Computed values

r2SCAN run on amorphous InGaZnO4 of low density (5.24 g/cm³), Zn atom (with a share of the trapped electrons; neighbours O at 1.93, 1.97 and 2.09 Å; nearest metal Ga at 2.51 Å; 1.72 Å from the defect) at an O vacancy (charge 0; the missing O was bonded to 1 In, 1 Ga and 1 Zn; nearest metals Ga at 1.5 Å, Zn at 1.7 Å, In at 2.3 Å, Zn at 3.0 Å and Zn at 3.2 Å) (remark: such values missed their lab check; a learned potential made the glass; the structure isn't a minimum in HSE06) finished: quadrupole coupling C_Q of ⁶⁷Zn = -15.0 MHz, field-gradient asymmetry η = 0.69